{"compound": "ZnTiAs2O6", "space_group": "#6", "method": "r²SCAN", "⟨V_Bader⟩(Zn) [Å³]": 10.5, "⟨V_Bader⟩(Ti) [Å³]": 7.3, "⟨V_Bader⟩(As) [Å³]": 16.5, "⟨V_Bader⟩(O) [Å³]": 14.2}
{"compound": "C11H11N5O7", "space_group": "#2", "method": "r2SCAN+rVV10", "⟨V_Bader⟩(C) [Å³]": 8.9, "⟨V_Bader⟩(H) [Å³]": 5.7, "⟨V_Bader⟩(O) [Å³]": 16.1, "⟨V_Bader⟩(N) [Å³]": 8.6}